First-principles data

Calculations on the In3 Ni5 Sn2(010) surface [Cmcm] (12.7 Å film) with GGA-PBEsol (remark: doubtful) yield a density of electronic states g(E) within roughly 0.2 eV on either side of the Fermi level of 0.531 states/eV per atom.

With GGA-PBEsol, we obtain for B1 yttrium antimonide a density of electronic states g(E) within roughly 0.2 eV on either side of the Fermi level of 0.150 states/eV per atom.

With GGA-PBEsol, we obtain for Na1 O2 Tl1 [I4₁/amd] a calculated smallest valence-to-conduction band gap at the same k-point of 1.415 eV.

Calculations on the Au1 Ca1 Zn2(001) surface [Cmcm] (10.2 Å film) with PET-MAD-S 1.6 (machine-learned potential) yield a surface energy σ of 1.0 J/m^2.

With BEEF-vdW, we obtain for the As1 In2 N1(110) surface [Pmc2₁] (10.1 Å film) (remark: doubtful: it includes the strain energy of another functional's geometry) a surface energy σ of 0.5 J/m^2.

With GGA-PBEsol, we obtain for a neutral W vacancy in CoNiW2P4 [P-3m1] (32-atom cell, from the pure elements) an E_f of 2.7 eV.

With HSE, we obtain for Se1 Te1 Tl1 Y1 [P-6m2] a calculated largest spacing between adjacent energy levels near the Fermi level of 1.445 eV and a calculated energy of the lowest unoccupied state relative to the highest occupied state of 1.445 eV.

Calculations on a neutral As-on-Zr antisite in HfZrTi2As2 [I4mm] (30-atom cell, from the pure elements) with HSE (remark: doubtful: it includes the strain energy of another functional's geometry) yield an E_f of 3.7 eV.

Calculations on rhombohedral barium bismuthate with HSE yield a calculated largest spacing between adjacent energy levels near the Fermi level of 1.058 eV and a calculated energy of the lowest unoccupied state relative to the highest occupied state of 1.058 eV.

With r²SCAN, we obtain for Sc2WBiO8 [Cmmm] a mean atomic volume of 13 Å^3/atom.

Calculations on Ti substituting for Nb in Ta2NbSb [P42/mmc] (1 in 8) with OFR2 (remark: doubtful: it includes the strain energy of another functional's geometry) yield a substitution energy of 0.0 eV.

Calculations on B2 Ni1 Rh3 [C2/m] with BLYP yield a density of electronic states g(E) within roughly 0.4 eV on either side of the Fermi level of 0.612 states/eV per atom.

With r²SCAN, we obtain for a Si_Ga center (site 1 of 2) in Al1 Ga3 P4 [C222₁] (1 in 12) a lattice constant a of 10.90 Å, a lattice parameter b of 10.89 Å, a cell length c of 5.435 Å, a mean distance between the dopant and its 4 nearest neighbours of 2.285 Å and a ΔV/V (per-atom volumes) of -0.845 %.

Calculations on the Co3 Ir1 Nb2(10-10) surface [P6₃/mmc] (8.2 Å film) with GGA-PBEsol yield a work function Φ of 4.3 eV.

Calculations on the Al4 As1 P2 Sb1(11-20) surface [P3m1] (8.0 Å film) with HSE yield a mean nearest-neighbour (NN) spacing of 2.393 Å, a slab thickness between the outermost nuclei of 7.244 Å and a minimum nearest-neighbour distance of 2.293 Å.

With HSE, we obtain for the (100) surface of HfNiSi2 [P4/nmm] (7.3 Å film) a calculated bandgap energy of 0.0 eV.